La4MoSbSe2 [P2/m] / SevenNet-l3i5 (machine-learned potential) / VRH shear modulus G 19.07 GPa / E_Hill 50.64 GPa / isotropic Poisson ratio (VRH) 0.328 / longitudinal acoustic velocity (polycrystalline average) 3.453 km s⁻¹ / vt (polycrystal) 1.747 km s⁻¹ / θD^el 185.7 K
Ca3ZnO [Pm-3m, No. 221] / MACE-MPA-0 (machine-learned potential) / VRH shear modulus G 26.88 GPa / E_Hill 67.14 GPa / elastic constant C11 66.05 GPa / elastic constant C12 33.84 GPa / elastic constant C44 37.89 GPa / isotropic Poisson ratio (VRH) 0.249
Hg4Cd2SeTe5 [Cm, No. 8] / PET-MAD-S 1.6 (machine-learned potential) / VRH shear modulus G 11.64 GPa / E_Hill 31.81 GPa / isotropic Poisson ratio (VRH) 0.366 / longitudinal acoustic velocity (polycrystalline average) 2.804 km s⁻¹ / vt (polycrystal) 1.288 km s⁻¹ / θD^el 132.8 K
Cu3CoPtNi [P4mm, No. 99] / EAM (force field) (remark: doubtful: it relaxed to a cell whose proportions differ from the given one's by over 8%) / VRH shear modulus G 57.59 GPa / E_Hill 153.8 GPa / elastic constant C11 255.3 GPa / elastic constant C12 82.13 GPa / elastic constant C13 132.6 GPa / elastic constant C33 195.4 GPa
Ba4SbTe2I [I4/mmm] / PET-MAD-S 1.6+D3(BJ) (machine-learned potential) / VRH shear modulus G 16.98 GPa / E_Hill 42.44 GPa / elastic constant C11 75.02 GPa / elastic constant C12 7.28 GPa / elastic constant C13 7.21 GPa / elastic constant C33 61.88 GPa
CoNiZrSi2 [F222, No. 22] / PET-OMat-S (machine-learned potential) / VRH shear modulus G 73.63 GPa / E_Hill 192.5 GPa / isotropic Poisson ratio (VRH) 0.307 / longitudinal acoustic velocity (polycrystalline average) 6.404 km s⁻¹ / vt (polycrystal) 3.379 km s⁻¹ / θD^el 470.6 K
Hg6SSe2Te3 [Pmm2, No. 25], using the Cd6SSe2Te3 cell parameters / PBEsol / VRH shear modulus G 11.28 GPa / E_Hill 31.56 GPa / isotropic Poisson ratio (VRH) 0.398 / longitudinal acoustic velocity (polycrystalline average) 2.874 km s⁻¹ / vt (polycrystal) 1.181 km s⁻¹ / θD^el 127.5 K
NiPt2Cu5 [Pmmm, No. 47] / PET-OMat-S (machine-learned potential) / VRH shear modulus G 59.10 GPa / E_Hill 159.2 GPa / isotropic Poisson ratio (VRH) 0.347 / longitudinal acoustic velocity (polycrystalline average) 4.503 km s⁻¹ / vt (polycrystal) 2.180 km s⁻¹ / θD^el 311.9 K
NaBa2Fe2N3 [C2/c, No. 15] / MACE-MPA-0 (machine-learned potential) / VRH shear modulus G 22.30 GPa / E_Hill 58.38 GPa / isotropic Poisson ratio (VRH) 0.309 / longitudinal acoustic velocity (polycrystalline average) 3.966 km s⁻¹ / vt (polycrystal) 2.084 km s⁻¹ / θD^el 263.6 K
Nb2Rh2InSb [I-42d, No. 122] / PET-OMAD-S (machine-learned potential) / VRH shear modulus G 65.85 GPa / E_Hill 172.9 GPa / elastic constant C11 242.2 GPa / elastic constant C12 112.5 GPa / elastic constant C13 108.9 GPa / elastic constant C33 241.1 GPa
Ag4Cu2Sn2SOTe6 [Cm, No. 8] / MACE-MPA-0 (machine-learned potential) / VRH shear modulus G 9.89 GPa / E_Hill 27.37 GPa / isotropic Poisson ratio (VRH) 0.384 / longitudinal acoustic velocity (polycrystalline average) 2.968 km s⁻¹ / vt (polycrystal) 1.288 km s⁻¹ / θD^el 142.6 K
Be2C3 [Pnnm, No. 58] / MACE-MPA-0 (machine-learned potential) (remark: doubtful: it relaxed to a cell whose proportions differ from the given one's by over 8%) / VRH shear modulus G 76.86 GPa / E_Hill 194.0 GPa / isotropic Poisson ratio (VRH) 0.262 / longitudinal acoustic velocity (polycrystalline average) 10.45 km s⁻¹ / vt (polycrystal) 5.932 km s⁻¹ / θD^el 972.9 K
delafossite AgScO2 / SevenNet-l3i5 (machine-learned potential) / VRH shear modulus G 32.71 GPa / E_Hill 90.17 GPa / elastic constant C11 184.9 GPa / elastic constant C12 70.13 GPa / elastic constant C13 81.56 GPa / elastic constant C33 310.8 GPa
Co3CuAl3 [R3m, No. 160] / PET-OMat-S (machine-learned potential) / VRH shear modulus G 59.83 GPa / E_Hill 156.1 GPa / elastic constant C11 207.2 GPa / elastic constant C12 99.24 GPa / elastic constant C13 79.04 GPa / elastic constant C33 269.2 GPa
MnRu2Co3 [C2/m] / MACE-MPA-0 (machine-learned potential) / VRH shear modulus G 111.7 GPa / E_Hill 276.6 GPa / isotropic Poisson ratio (VRH) 0.239 / longitudinal acoustic velocity (polycrystalline average) 5.758 km s⁻¹ / vt (polycrystal) 3.374 km s⁻¹ / θD^el 483.2 K
Fe2CoNi8 [C2/m] / EAM (force field) / VRH shear modulus G 72.07 GPa / E_Hill 188.8 GPa / isotropic Poisson ratio (VRH) 0.310 / longitudinal acoustic velocity (polycrystalline average) 5.471 km s⁻¹ / vt (polycrystal) 2.870 km s⁻¹ / θD^el 429.1 K
Ti5TaFe6 [Immm, No. 71] / SevenNet-l3i5 (machine-learned potential) / VRH shear modulus G 50.74 GPa / E_Hill 140.2 GPa / isotropic Poisson ratio (VRH) 0.382 / longitudinal acoustic velocity (polycrystalline average) 5.780 km s⁻¹ / vt (polycrystal) 2.527 km s⁻¹ / θD^el 359.9 K
Ti5WCu4 [P4/mmm, No. 123] / MACE-MPA-0 (machine-learned potential) / VRH shear modulus G 41.73 GPa / E_Hill 112.3 GPa / elastic constant C11 159.7 GPa / elastic constant C12 119.7 GPa / elastic constant C13 105.7 GPa / elastic constant C33 129.4 GPa
RhCo4 [I4/m, No. 87] / PET-OMat-S (machine-learned potential) / VRH shear modulus G 83.16 GPa / E_Hill 208.8 GPa / elastic constant C11 232.6 GPa / elastic constant C12 82.27 GPa / elastic constant C13 112.8 GPa / elastic constant C33 199.5 GPa
Ga6InN2As5 [Cm, No. 8] / PET-OMat-S (machine-learned potential) / VRH shear modulus G 38.43 GPa / E_Hill 97.73 GPa / isotropic Poisson ratio (VRH) 0.272 / empirically predicted hardness HV 5.803 GPa / longitudinal acoustic velocity (polycrystalline average) 4.742 km s⁻¹ / vt (polycrystal) 2.656 km s⁻¹
CaY3Zn8 [R3m, No. 160] / PET-OMAD-S (machine-learned potential) / VRH shear modulus G 35.33 GPa / E_Hill 89.86 GPa / elastic constant C11 114.3 GPa / elastic constant C12 42.22 GPa / elastic constant C13 40.11 GPa / elastic constant C33 116.6 GPa
BeGePSb [Cc, No. 9] / PET-MAD-S 1.6 (machine-learned potential) / VRH shear modulus G 47.43 GPa / E_Hill 115.6 GPa / isotropic Poisson ratio (VRH) 0.218 / longitudinal acoustic velocity (polycrystalline average) 5.341 km s⁻¹ / vt (polycrystal) 3.206 km s⁻¹ / θD^el 382.2 K
Pd2Ge3 [P63/mmc, No. 194] / PET-OMAD-S (machine-learned potential) / VRH shear modulus G 19.62 GPa / E_Hill 55.75 GPa / elastic constant C11 131.4 GPa / elastic constant C12 114.7 GPa / elastic constant C13 95.54 GPa / elastic constant C33 188.6 GPa
V6CrGe [P-3] / PET-OMat-S (machine-learned potential) / VRH shear modulus G 76.76 GPa / E_Hill 202.4 GPa / highest Γ-point phonon frequency of the simulation cell 315.3 cm⁻¹ / ΔE vs. Pm-3 order -20.45 meV atom⁻¹ / isotropic Poisson ratio (VRH) 0.318 / longitudinal acoustic velocity (polycrystalline average) 6.538 km s⁻¹
ordered Mg0.25Cd0.25Zn0.25Hg0.25Te [Pmm2, No. 25] / PBEsol / VRH shear modulus G 14.90 GPa / E_Hill 40.02 GPa / isotropic Poisson ratio (VRH) 0.343 / longitudinal acoustic velocity (polycrystalline average) 3.270 km s⁻¹ / vt (polycrystal) 1.599 km s⁻¹
Al3PAs2 [I-4m2, No. 119] / GFN1-xTB (tight binding) / VRH shear modulus G 31.35 GPa / E_Hill 81.54 GPa / elastic constant C11 118.0 GPa / elastic constant C12 31.70 GPa / elastic constant C13 54.45 GPa / elastic constant C33 95.37 GPa
MnCdGe2As4 [I-4, No. 82] / MACE-MPA-0 (machine-learned potential) / VRH shear modulus G 15.61 GPa / E_Hill 42.53 GPa / elastic constant C11 65.97 GPa / elastic constant C12 49.19 GPa / elastic constant C13 43.04 GPa / elastic constant C33 62.62 GPa
K2ZnSe2 [Ibam, No. 72], using the K2MnSe2 cell parameters / r2SCAN / VRH shear modulus G 10.87 GPa / E_Hill 27.48 GPa / isotropic Poisson ratio (VRH) 0.264 / longitudinal acoustic velocity (polycrystalline average) 3.217 km s⁻¹ / vt (polycrystal) 1.823 km s⁻¹
Pd4Co3Sn2 [C2/m, No. 12] / PET-OMat-S (machine-learned potential) / VRH shear modulus G 41.43 GPa / E_Hill 113.3 GPa / isotropic Poisson ratio (VRH) 0.367 / longitudinal acoustic velocity (polycrystalline average) 4.375 km s⁻¹ / vt (polycrystal) 2.004 km s⁻¹ / θD^el 272.5 K
Ag3TeS3F [R3m, No. 160] / PBEsol / VRH shear modulus G 5.66 GPa / E_Hill 16.25 GPa / elastic constant C11 61.33 GPa / elastic constant C12 34.86 GPa / elastic constant C13 35.48 GPa / elastic constant C33 44.63 GPa
Cr2Cu5Ni [I4/mmm, No. 139] / PET-OMat-S (machine-learned potential) / VRH shear modulus G 42.73 GPa / E_Hill 115.1 GPa / elastic constant C11 201.6 GPa / elastic constant C12 58.52 GPa / elastic constant C13 113.0 GPa / elastic constant C33 156.1 GPa
HgCdSeTe [P3m1] / SevenNet-0 (machine-learned potential) / VRH shear modulus G 8.66 GPa / E_Hill 24.09 GPa / elastic constant C11 46.93 GPa / elastic constant C12 32.65 GPa / elastic constant C13 28.69 GPa / elastic constant C33 56.78 GPa